Simulation summary

intermetallic PdAl5 [I4/mcm, no. 140] was studied in MN15-L, where its density of states within about 0.4 eV of the Fermi level equals 0.254 states/eV per atom. Ga2SeS [P2/m, no. 10] was studied in DFT-LDA, where its volume equals 22.3 Å³/atom. intermetallic TaNbW2 [F-43m, no. 216] was studied in DFT (PBEsol), where its Poisson's ratio (Hill average) equals 0.352. An atomically thin sheet of Sn2SSe3 [R-3m, no. 166] (1 layer thick) was studied in rev-vdW-DF2, where its ionization potential equals 6.26 eV. The (010) surface of LaBiO2Se [P21/m] (8.1 Å film) was studied in HSEsol+SOC, where its ionization potential equals 4.83 eV. Within r2SCAN meta-GGA, selenium on the arsenic site (SeAs) in Ga4As3Bi [P-43m, no. 215] (sublattice concentration 1/12) is found to have a calculated gap between filled and empty levels of 0.000 eV. Within OFR2, a neutral missing lanthanum atom (VLa) in intermetallic La3Pd2Ag [R-3c, no. 167] (calculated in a cell of 24 atoms) is found to have a density of states within about 0.4 eV of the Fermi level of 0.888 states/eV per atom. The (110) face of RbKBrI [P4/mmm, no. 123] (d_slab = 6.9 Å) was studied in DFT (PBEsol), where its surface energy equals 0.10 J/m2. Within HISS, a slab model of the (001) surface of titanium niobium germanide (Ti2NbGe6) (~14 Å slab cut parallel to {0001} of the hexagonal parent structure, with Hf occupying the outermost Ti sites) is found to have a density of states within about 0.2 eV of the Fermi level of 0.367 states/eV per atom. Neutral antisite platinum on the nickel sublattice (PtNi) (site 2 of 3) in ruthenium platinum nickel germanide (Ru3PtNi3Ge4) [P3m1, no. 156] (calculated in a cell of 33 atoms) was studied in DFT-LDA, where its density of states within about 0.4 eV of the Fermi level equals 0.723 states/eV per atom. yttrium platinum phosphide (YPtP) [P-6m2, no. 187] was studied in HSE06 hybrid DFT, where its density of states within about 0.4 eV of the Fermi level equals 0.289 states/eV per atom. A slab model of the (110) surface of ScSbSe (roughly 11 angstroms thick, using the ordered phase's crystallographic axes) was studied in MS-B86bl, where its density of states within about 0.2 eV of the Fermi level equals 0.418 states/eV per atom. The (10-10) face of copper iron aluminum oxide (Cu2FeAlO4) [P-3m1, no. 164] (d_slab = 4.9 Å) was studied in r²SCAN+rVV10, where its largest spin moment on one atom equals 3.867 μB. Within AM05, Sb substituting for Cu in ilmenite-type CuVO3 [R-3] (1 in 8) is found to have a net spin moment of the cell of 2 μB and a largest spin moment on one atom of 0.833 μB. Within HSE06 hybrid DFT, strontium rhodium gold carbide (Sr2RhAuC) [P4/mmm, no. 123] is found to have an elastic constant C33 of 310.6 GPa, an elastic constant C44 of 15.38 GPa, a Poisson's ratio (Hill average) of 0.283, a longitudinal speed of sound in a polycrystal of 3.988 km/s, a transverse speed of sound in a polycrystal of 2.195 km/s and an elastic Debye temperature of 255.5 K. Within r2SCAN meta-GGA, palladium on the platinum site (PdPt) in platinum boride (PtB) [R-3m, no. 166] (sublattice concentration 1/14) is found to have a density of states within about 0.4 eV of the Fermi level of 0.207 states/eV per atom. Cadmium on the aluminum site (CdAl) in silver copper aluminum sulfide (AgCu2AlS4) [I-42m, no. 121] (sublattice concentration 1/4) was studied in r2SCAN meta-GGA, where its lattice constant a equals 5.422 Å, its lattice constant c equals 10.59 Å, its mean distance from the doped site to its 4 nearest neighbours equals 2.502 Å and its change in volume per atom equals 1.558 %. A neutral missing sulfur atom (VS) (4-fold site) in CsPS3 [Immm, no. 71] (40-atom supercell, referenced to the pure elements) was studied in DFT-LDA (remark: doubtful: it includes the strain energy of another functional's geometry), where its formation energy equals 1.13 eV. The (001) surface of Ca4PbTe5 [I4/mmm] (15.8 Å film) was studied in DFT-LDA, where its ionization potential equals 4.80 eV. Within r²SCAN-L, a neutral missing palladium atom (VPd) (4-fold site) in magnesium lanthanum palladium arsenide (MgLa2Pd3As4) [P-4m2, no. 115] (calculated in a cell of 40 atoms) is found to have a density of states within about 0.4 eV of the Fermi level of 0.350 states/eV per atom. Within DFT-LDA, neutral hydrogen at an interstitial site (H_i) in titanium zinc nitride (Ti3Zn2N) [P4132, no. 213] (24-atom supercell, referenced to the pure elements) (remark: doubtful: it includes the strain energy of another functional's geometry) is found to have a formation energy of -0.64 eV. Within r²SCAN+D3(BJ), boron on the oxygen site (BO) in O1-NiO2 [P-3m1, no. 164] (sublattice concentration 1/18) is found to have a lattice constant a of 2.805 Å, a lattice constant c of 4.409 Å, a mean distance from the doped site to its 3 nearest neighbours of 1.388 Å and a change in volume per atom of 3.062 %. In2Ga4P3As3 [P1, no. 1] was studied in r2SCAN meta-GGA, where its lattice constant a equals 4.009 Å, its lattice constant b equals 6.634 Å, its lattice constant c equals 10.68 Å, its density equals 4.920 g/cm³, its mean distance to the nearest neighbour equals 2.437 Å and its mean distance from Ga to its 4 nearest neighbours equals 2.432 Å. cesium lead bromide (CsPbBr3) [Cmcm, no. 63] was studied in r2SCAN meta-GGA, where its calculated band gap equals 3.17 eV.